Computed values

r2SCAN+U+rVV10 gives TlFe2PdBr8 [Cm] an electron density of states mass of 2.6 m_e, an effective density of conduction states at 300 K of 1.1e+20 per cm³, a distance to the next conduction band of its spin of 0.28 eV, a distance to the conduction bottom of the other spin of 0.18 eV, a hole mass of 2.7 m_e and a hole density of states mass of 2.4 m_e. r2SCAN predicts that AuSn2 [R-3m, no. 166] has a states at the Fermi level of 0.42 per eV per atom.